First-principles data

r2SCAN+rVV10 predicts that BaZrO₃ perovskite (2 Bi_Ba + 1 Ba vacancy per 8 f.u.) (most favorable arrangement found, cell and ions relaxed, space group P4mm, referred to pseudo-cubic axes a ≤ b ≤ c) (remark: not checked against measurements; includes local shifts around the defects) has a mean polar displacement of Zr along a of 0.000 Å, a mean polar displacement of Zr along b of 0.000 Å, a mean polar displacement of Zr along c of 0.119 Å and an ionic polarization from formal charges of 26.7 μC/cm².
r2SCAN+rVV10 gives the reaction Sn-O + CH3OH → Sn-OCH3 + H-O of one molecule with one Sn-O bond in amorphous-phase SnO₂ (TS for attack on Sn with 5 O ligands, at one bond of length 1.93 Å selected for a low transition state, leaving O attached to 2 Sn at 141° relative to the bond) (remark: a learned potential made the glass; other bonds change too; the attacked bond doesn't fully break) a Bader charge of the attacked Sn of 2.55 e, a Bader charge of the leaving O of -1.31 e, a Bader charge of the molecule's O of -1.18 e and a Bader charge of the transferred H of 0.63 e.
DFT (r2SCAN) gives Nb on W's site in amorphous W50Si20N30 (mean over sites) (remark: not checked against measurements; a learned potential made the glass) a substitution energy (against bulk Nb and bulk W) of -1.26 eV.
r2SCAN+rVV10 gives BaZrO₃ perovskite (2 Gd_Ba + 1 Ba vacancy per 8 f.u.) (Pmm2 symmetry, lowest in energy of the configurations tested, relaxed at zero stress) (remark: not checked against measurements; 4f levels left out) a share of O in the valence band edge of 0.96, a share of Zr in the conduction band edge of 0.83, a share of O in the conduction band edge of 0.10 and a share of Ba in the conduction band edge of 0.05.
DFT (r2SCAN) gives the (Sr_La–Mg_Al) defect complex in rhombohedral LaAlO₃ (R3̄c) (q = 0) (remark: such values missed their lab check) an initial-state O 1s binding-energy shift from the perfect crystal (one atom 3.2 Å from the defect's centre, the lower in value of 2 sorts there) of -0.47 eV, an initial-state O 1s binding-energy shift from the perfect crystal (one atom 3.2 Å from the defect's centre, the higher in value of 2 sorts there) of -0.19 eV, an initial-state O 1s binding-energy shift from the perfect crystal (one atom 3.3 Å from the defect's centre, the lower in value of 2 sorts there) of -0.32 eV, an initial-state O 1s binding-energy shift from the perfect crystal (mean over 2 atoms 3.3 Å from the defect's centre, the higher in value of 2 sorts there) of -0.12 eV, an initial-state O 1s binding-energy shift from the perfect crystal (one atom 3.4 Å from the defect's centre) of 3.27 eV and an initial-state O 1s binding-energy shift from the perfect crystal (one atom 4.1 Å from the defect's centre) of -0.21 eV.
optB88-vdW on rev-vdW-DF2 geometries predicts that an ordered monolayer of the carboxylic acid C5H10O2 (R-COOH → RCOO* + H*, R = butyl, H* on a surface anion) on bare (100)-oriented MgO surface (packing density 4.55 molecules/nm², 2 per supercell) (remark: not checked against measurements) has a reaction energy per molecule (from the uncoated surface and the gas, negative if favourable) of -1.99 eV.
hybrid DFT (HSE06) predicts that the (N_O–In_Hf) defect complex in m-HfO₂ (charge +1, spin 1/2, on the O site with 3 Hf at a mean 2.08 Å, about C1 symmetry, nucleus: O with 3 Hf at 2.05 to 2.11 Å, 2.7 Å from the atom with the most spin) has an isotropic ¹⁷O hyperfine coupling a of -9.32 MHz, an axial ¹⁷O hyperfine coupling b (A∥ = a + 2b) of -4.93 MHz, a quadrupole coupling eQVzz/h of ¹⁷O of -0.97 MHz, a field-gradient asymmetry η of 0.61, a net spin on the atom (in its Voronoi cell) of 0.027 electrons and a net s spin on the atom (in its PAW sphere) of 0.001 electrons.
TASK on r2SCAN+rVV10 geometries gives a shorted capacitor of tetragonal (P4mm) PbTiO3 (001) on SrO-ended SrRuO3(001) and under Pd(001) (17 cation planes thick, ending in TiO2, cubic perovskite SrRuO3 and fcc Pd strained to fit the film, abrupt single-domain model, at the top electrode) (remark: the same calculation in r2SCAN+rVV10 missed its lab check; sensitive to spin; a band edge is near the Fermi level in r2SCAN+rVV10, so carriers may spill into the film; carriers spilled into the film in r2SCAN+rVV10, so barriers and fields reflect a pinned band edge, not the interface; includes any change in the interface's bonding) a change in the electron barrier on polarization switching (pointing away from the electrode minus toward it) of 1.06 eV.
r2SCAN with half a core hole gives an O atom (neighbours Zn at 1.88 Å (which has 3 O), Zn at 1.95 Å (4 O), In at 2.10 Å (5 O)) in amorphous In-Zn oxide (In:Zn = 1:3) (defect-free, quenched sample 6, 1 eV broadening, energy scale calibrated to ZnO's measured peak) (remark: such values missed their lab check; a learned potential made the glass) an onset of the O K-edge absorption (where the cross-section reaches 0.25 Mb) of 531.15 eV, a centroid of the O K-edge absorption (over 528 to 548 eV) of 538.55 eV, a peak energy of the O K-edge absorption (1st of 3 peaks) of 534.5 eV, a peak energy of the O K-edge absorption (2nd of 3 peaks) of 537.1 eV and a peak energy of the O K-edge absorption (3rd of 3 peaks) of 541.6 eV.
ωB97M-V/SMD//B3LYP-D4 predicts that transition state 2 of the Si(OSiH₃)₃-OH + NH₂O⁻ reaction in aqueous solution (Si–O scission, cluster model of SiO₂) (3 further explicit waters, etchant at 1 mol/L, associative path; at this point: Si-O breaks) has a Si-O Wiberg bond order (bond to the leaving group) of 0.15, an intrinsic atomic orbital charge on the central Si of 1.90 e and an intrinsic atomic orbital charge on the leaving O of -0.91 e.
r2SCAN ΔSCF on r2SCAN+rVV10 geometries gives an O atom (bonded to O, and to O of the surface) of intact adsorbed O3 on clean m-ZrO₂(1̄11) (surface concentration Γ = 0.75 nm⁻²) (remark: not checked against measurements) an initial-state part of the O 1s shift (relative to O bonded to O in gaseous O3) of 0.85 eV.
hybrid DFT (HSE06) predicts that a-Sn-Zn-O (Sn:Zn = 2:1) containing an H_i defect (remark: a learned potential made the glass; not checked against measurements; leaves out levels buried in the valence band; some of its traps are shallow in r2SCAN, and may ionise in a larger cell) has a standard deviation over sites of the filled Kohn-Sham defect level (charge -1, as a hydroxyl beside two trapped electrons) of 0.62 eV.
HSE06 on r2SCAN geometries predicts that the nearest metal to an H on metal at an O vacancy holding one H (charge +1) in amorphous In-Zn-O with In:Zn = 2:1 (remark: such values missed their lab check; a learned potential made the glass; some sites include a lasting rearrangement of the glass) has a size of the quadrupole coupling C_Q of ⁶⁷Zn (mean over 7 sites where that is Zn) of 25.4 MHz, a size of the quadrupole coupling C_Q of ⁶⁷Zn (lowest of 7 sites where that is Zn) of 16.1 MHz, a size of the quadrupole coupling C_Q of ⁶⁷Zn (highest of 7 sites where that is Zn) of 35.5 MHz and a scatter (1σ) of the size of the quadrupole coupling C_Q of ⁶⁷Zn (over 7 sites where that is Zn) of 7.6 MHz.
hybrid DFT (HSE06) predicts that S on Ge's site next to a vacancy of Ge in diamond-cubic Ge (Fd-3m) (at the measured lattice, charge -1, spin 1/2, about Cs symmetry, nucleus: Ge with 4 Ge at 2.45 to 2.49 Å, 4.33 Å from the atom with the most spin, mean of 2 alike) (remark: probably depends on the cell's size; sensitive to the k-mesh; the isotropic part lacks core polarization) has an isotropic ⁷³Ge hyperfine coupling a of -9.32 MHz and an axial ⁷³Ge hyperfine coupling b (A∥ = a + 2b) of -2.20 MHz.
rev-vdW-DF2 predicts that solid Fe(C7H3N2)(C5H5) (C7H3N2 has SMILES N#CC1=CC=CC1=C=[N-]) (molecular crystal, space group P21/m, Z = 2 in the primitive cell) (remark: this method missed its lab check on differences between like compounds) has a change in zero-point energy on sublimation of -3.8 kJ/mol.
PBEsol on HSE06 geometries gives the Rhᵢ defect in 4H-SiC (4H polytype, charge +2, spin 1/2, about Cs symmetry, nucleus: Si with 4 C at 1.86 to 1.88 Å, 4.05 Å from the atom with the most spin) a net spin on the atom (in its Voronoi cell) of 0.036 electrons.